{"formula": "tetragonal Cs4CrS4", "sg": "I-42m", "xc": "DFT (PBEsol)", "remark": "doubtful", "CBM effective mass [m_0]": 2.25}
{"formula": "orthorhombic MgHg2Zn2Se5", "sg": "C2221", "xc": "DFT-LDA", "CBM effective mass [m_0]": 0.04}